{"compound": "4H-SiC, doped with 10^20.2 cm⁻³ Al, grown at 1600 °C with anion share 1", "method": "VASP (PBEsol)", "log10 of the holes per cm³": 19.77, "acceptor level [eV]": 0.160, "log10 of the compensating charge per cm³": 16.05, "supersaturation [eV]": 0.0584}
{"compound": "SnSe doped to 10^19 cm⁻³ with sodium and grown at 700 °C with the anion chemical potential a fraction 1 of the way from the anion-poor to the anion-rich limit", "method": "Our DFT code (r²SCAN)", "log10 of the holes per cm³": 20.40, "acceptor level [eV]": 0.00104, "log10 of the compensating charge per cm³": 15.63, "supersaturation [eV]": -0.428}
{"compound": "ZnTe–MgTe alloy (20% MgTe) doped with P to 10^17.9 cm⁻³ and grown at 750 °C at anion share 0.55", "method": "Our DFT code (r²SCAN)", "log10 of the holes per cm³": 17.67, "log10 of the solubility per cm³": 19.40, "supersaturation [eV]": -0.596}
{"compound": "Si co-doped with B (10^18.65 cm⁻³) and Sn (10^19.1 cm⁻³) and grown at 1150 °C", "method": "HSE (25% exact exchange in Si, 33% in Ge) defect energies in mass action", "log10 of the holes per cm³": 18.65, "log10 of the solubility per cm³": 19.59, "supersaturation [eV]": -0.342}
{"compound": "Si, doped with 10^19.8 cm⁻³ Ga, grown at 1125 °C", "method": "Our DFT code (r²SCAN)", "log10 of the holes per cm³": 19.80, "acceptor level [eV]": 0.0398, "supersaturation [eV]": -0.307}
{"compound": "CuGaSe2:Zn (N_Zn = 10^18.5 cm⁻³, T_growth = 550 °C, anion share = 1, Cu share = 1)", "method": "VASP (PBEsol with hybrid band edges)", "log10 of the holes per cm³": 17.51, "acceptor level [eV]": 0.0408, "supersaturation [eV]": -0.531}
{"compound": "SnS doped to 10^18.6 cm⁻³ with sodium and grown at 400 °C with the anion chemical potential a fraction 0.9 of the way from the anion-poor to the anion-rich limit", "method": "HSE (33% exact exchange) defect energies in mass action", "log10 of the holes per cm³": 18.77, "log10 of the compensating charge per cm³": 12.83, "supersaturation [eV]": -0.222}
{"compound": "GaAs, doped with 10^18.4 cm⁻³ Mg, grown at 1000 °C with anion share 0.7", "method": "VASP (PBEsol with hybrid band edges)", "log10 of the holes per cm³": 18.39, "log10 of the compensating charge per cm³": 16.58, "log10 of the solubility per cm³": 19.27, "supersaturation [eV]": -0.438}
{"compound": "GaP–GaAs alloy (10% GaAs) doped with Be to 10^19.5 cm⁻³ and grown at 950 °C at anion share 0.5", "method": "Our DFT code (r²SCAN)", "log10 of the holes per cm³": 19.50, "acceptor level [eV]": 0.0373, "log10 of the solubility per cm³": 20.29, "supersaturation [eV]": -0.400}
{"compound": "GaAs–AlAs alloy (30% AlAs) doped with Mg to 10^18 cm⁻³ and grown at 800 °C at anion share 0.5", "method": "VASP (PBEsol with hybrid band edges)", "log10 of the holes per cm³": 17.90, "log10 of the compensating charge per cm³": 15, "supersaturation [eV]": -0.179}
{"compound": "Ga-doped Ge (10^19.25 cm⁻³) grown at 800 °C", "method": "Our DFT code (r²SCAN)", "log10 of the holes per cm³": 19.25, "acceptor level [eV]": 0.00847}
{"compound": "B-doped Si (10^18.5 cm⁻³) grown at 1200 °C", "method": "VASP (PBEsol with hybrid band edges)", "log10 of the holes per cm³": 18.50, "acceptor level [eV]": 0.0274, "supersaturation [eV]": -0.595}